crystal; space group; system; functional; lattice thermal conductivity within one 100 nm grain (a) [W/(m K)]; lattice thermal conductivity within one 100 nm grain (b) [W/(m K)]; lattice thermal conductivity within one 100 nm grain (c) [W/(m K)]
hexagonal perovskite RbMgH3; P63/mmc; at 300 K; DFT-r2SCAN; 3.5; 3.5; 3.2
Mg₃HgO₄; Pmn2₁, orthorhombic; 600 K; DFT-r2SCAN; 3.7; 2.8; 4.6
aluminum oxide; Pbca, orthorhombic; 300 K; DFT-r2SCAN; 15; 13; 11
SrMn2AsP; I4mm; at 300 K; DFT-r2SCAN; 3.6; 3.6; 1.3